- fluorinated α-Al2O3(0001), with 10.2 F per nm², reaction Al* + 3 F* + 3 Hacac(g) → Al vacancy + Al(acac)3(g) + 3 HF(g) at a top Al atom (originally bonded to 3 F and 3 O), in a rebuilt form of the surface, 1.37 nm² cell: rev-vdW-DF2//r2SCAN+rVV10 (remark: r2SCAN+rVV10 missed its lab check on which materials etch; the starting site has a lower form; the surface has many rebuilt forms, and lower ones may exist) overall reaction energy per atom removed 3.12 eV
- AlF3 bulk phase [R-3c], etch reaction AlF3(s) + 3 HCOOH(g) → Al(HCOO)3(g) + 3 HF(g): rev-vdW-DF2//r2SCAN+rVV10 (remark: only r2SCAN+rVV10 has a lab check's verdict) overall reaction energy per atom removed 2.85 eV
- chlorinated monoclinic HfO2(-111), with 9.2 Cl per nm², reaction Hf* + 4 Cl* + 2 Hdmae(g) → Hf vacancy + HfCl2(dmae)2(g) + 2 HCl(g) (dmae = 2-dimethylaminoethoxide) at a top Hf atom (originally bonded to 4 O and 3 Cl), 1.31 nm² cell: HSE06-D3(BJ)//r2SCAN+rVV10 (remark: r2SCAN+rVV10 missed its lab check on which materials etch; includes the strain of a crowded layer; may include a rearrangement of the surface) overall reaction energy per atom removed 1.25 eV
- LaF3(0001), reaction La* + 3 F* + CH3SH(g) → La vacancy + LaF2(SCH3)(g) + HF(g) at a top La atom (originally bonded to 9 F), 1.33 nm² cell: rev-vdW-DF2//r2SCAN+rVV10 (remark: r2SCAN+rVV10 missed its lab check on which materials etch) overall reaction energy per atom removed 6.31 eV
- HfF4 (100), reaction Hf* + 4 F* + 4 SiBr4(g) → Hf vacancy + HfBr4(g) + 4 SiFBr3(g) at a top Hf atom (originally bonded to 6 F), A = 1.52 nm² per surface cell: ωB97M-V//r2SCAN+rVV10 (remark: r2SCAN+rVV10 missed its lab check on which materials etch) overall reaction energy per atom removed 2.31 eV
- Co(0001) carrying one adatom, reaction Co* + 4 PF3(g) → Co(PF3)4(g) at the added Co atom (originally bonded to 3 Co), A = 1.31 nm² per surface cell: RPBE//r2SCAN+rVV10 (remark: not checked against measurements; a structure isn't fully relaxed) overall reaction energy per atom removed -1.58 eV
- HfF4 bulk phase [C2/c], etch reaction HfF4(s) + 2 CF3COOH(g) → HfF2(CF3COO)2(g) + 2 HF(g): rev-vdW-DF2//r2SCAN+rVV10 (remark: only r2SCAN+rVV10 has a lab check's verdict) overall reaction energy per atom removed 2.48 eV
- InF3 bulk phase [R-3c], etch reaction InF3(s) + PMe3(g) → InF3(PMe3)(g): rev-vdW-DF2//r2SCAN+rVV10 (remark: only r2SCAN+rVV10 has a lab check's verdict) overall reaction energy per atom removed 1.37 eV
- ZnF2 (110) with one ZnF2 unit added, reaction Zn* + 2 F* + 2 Sn(acac)2(g) → Zn(acac)2(g) + 2 SnF(acac)(g) at the added Zn atom (originally bonded to 5 F), A = 1.65 nm² per surface cell: RPBE//r2SCAN+rVV10 (remark: r2SCAN+rVV10 missed its lab check on which materials etch) overall reaction energy per atom removed -0.94 eV
- GaF3(01-12) surface at its five-coordinated site, reaction Ga* + 3 F* + 3 HI(g) → Ga vacancy + GaI3(g) + 3 HF(g) at a top Ga atom (originally bonded to 5 F), A = 2.01 nm² per surface cell: rev-vdW-DF2//r2SCAN+rVV10 (remark: r2SCAN+rVV10 missed its lab check on which materials etch) overall reaction energy per atom removed 2.03 eV
- ZrF4 (β polymorph), (-111) surface, reaction Zr* + 4 F* + PMe3(g) → Zr vacancy + ZrF4(PMe3)(g) at a top Zr atom (originally bonded to 6 F), A = 1.80 nm² per surface cell: RPBE//r2SCAN+rVV10 (remark: not checked against measurements) overall reaction energy per atom removed 0.01 eV
- bulk NiCl2 [R-3m], etch reaction NiCl2(s) + 2 HCOOH(g) → Ni(HCOO)2(g) + 2 HCl(g): ωB97M-V//r2SCAN+rVV10 (remark: only r2SCAN+rVV10 has a lab check's verdict; another spin state is close in energy) overall reaction energy per atom removed 2.94 eV
- Ru(0001) with an adatom, reaction Ru* + Hacac(g) → Ru(acac)(g) + 0.5 H2(g) at the added Ru atom (originally bonded to 3 Ru), 1.57 nm² cell: RPBE//r2SCAN+rVV10 (remark: not checked against measurements; another spin state is close in energy; its electronic state is in doubt) overall reaction energy per atom removed 2.97 eV
- clean wurtzite ZnO(10-10) surface, reaction Zn* + 2 HCl(g) + CH3CN(g) → Zn vacancy holding 2 H + ZnCl2(CH3CN)(g) at a top Zn atom (originally bonded to 3 O), A = 1.34 nm² per surface cell: HSE06-D3(BJ)//r2SCAN+rVV10 (remark: not checked against measurements) overall reaction energy per atom removed -1.81 eV